Co4MoTa in F-43m by PET-OMat-S (machine-learned potential) -> incompressibility 214 GPa
Ga4NSb3 in P-43m by PET-MAD-S 1.6 (machine-learned potential) -> incompressibility 63 GPa
In5P3As2 in I-4m2 by GFN1-xTB (tight binding) -> incompressibility 62 GPa
cubic perovskite SnSrO3 by PBEsol -> incompressibility 157 GPa
Pt3Cd in Pm-3m, at the lattice parameters of MnPt3 by PBE -> incompressibility 298 GPa
Nb2AsP in Imm2 by PET-MAD-S 1.6 (machine-learned potential) -> incompressibility 163 GPa
PbIn3 in Cmmm by PET-OMAD-S (machine-learned potential) (remark: doubtful) -> incompressibility 42 GPa
Ni2GeSi in P2_1/m by SevenNet-0 (machine-learned potential) -> incompressibility 148 GPa
WTiN2 in Pmm2 by PBEsol -> incompressibility 352 GPa
CuGaC2O6 in R-3 by PBEsol -> incompressibility 108 GPa
FeCo3 in Pm-3m by EAM (force field) -> incompressibility 161 GPa
TaBaSbO6 in F-43m by PBEsol -> incompressibility 194 GPa
antifluorite SnMg2 by optB88-vdW -> incompressibility 41 GPa; vs expt.: bulk modulus = 41.3 GPa (Voigt average from measured stiffnesses)
ZrSiSe in P4/nmm by PET-MAD-S 1.6 (machine-learned potential) -> incompressibility 92 GPa; vs expt.: bulk modulus = 80 GPa (tetragonal P4/nmm, 298 K, Birch-Murnaghan fit, B0' = 16, high-pressure synchrotron XRD)
AlScYN3 in P3m1 by PET-OMAD-S (machine-learned potential) -> incompressibility 196 GPa
NbTaSb2 in Imm2 by PBE -> incompressibility 131 GPa
Ru3Ta in Pm-3m by PET-OMAD-S (machine-learned potential) -> incompressibility 290 GPa
InAlS3 in P63/mmc by SevenNet-0 (machine-learned potential) -> incompressibility 76 GPa
Co3Pt2Ni3 in Pm by SevenNet-0 (machine-learned potential) -> incompressibility 262 GPa
CdHgZn2S4 in Cm by Stillinger-Weber (force field) -> incompressibility 83 GPa
InCo4Ge3 in R3 by MACE-MPA-0 (machine-learned potential) -> incompressibility 139 GPa
B2 AuY by PBE -> incompressibility 85 GPa
Mo4S4SeTe3 in Cm by SevenNet-l3i5+D3(BJ) (machine-learned potential) -> incompressibility 49 GPa
ZnMg3O4 in Pm-3m by PBEsol -> incompressibility 165 GPa
Mo2CSi in R-3m by PET-MAD-S 1.6 (machine-learned potential) -> incompressibility 207 GPa
ReO3-type WO3 by PBE -> incompressibility 233 GPa; vs expt.: WO3 (P21/c): bulk modulus = 27 GPa
LiCu2Ni in P4/mmm by LDA -> incompressibility 142 GPa
HfW2Mo3C6 in P3m1 by MACE-MPA-0 (machine-learned potential) -> incompressibility 367 GPa
AlIn2GaAs2Bi2 in Pmm2 by PBEsol -> incompressibility 48 GPa
Al2PAs in R3m by r2SCAN -> incompressibility 83 GPa
Cd3Ni in Pm-3m by PET-OMat-S (machine-learned potential) -> incompressibility 91 GPa
AlGa7Pt4 in Amm2 by PET-OMat-S (machine-learned potential) -> incompressibility 97 GPa